Simulation summary

| Compound | Case | Theory | Remark | Standard deviation σ of the entire In, Ga and H hyperfine pattern in ESR [mT] | RMS field spread σ_B of the whole In, Ga and H EPR hyperfine pattern about its center of gravity (largest single-nucleus contribution excluded) [mT] | Effective fraction of the ~170-atom cell over which the spin is delocalised (participation ratio) |
|---|---|---|---|---|---|---|
| amorphous InGaZnO4 (cooled at 270 K/ps) | interstitial H (charge 0; as H on metal; nearest metals Zn at 1.8 Å, Zn at 2.0 Å, In at 2.3 Å, Ga at 2.7 Å and Ga at 3.1 Å) | r2SCAN | not checked against measurements; a learned potential made the glass; this form is never the stable one in HSE06 | 17.8 | 12.0 | 0.043 |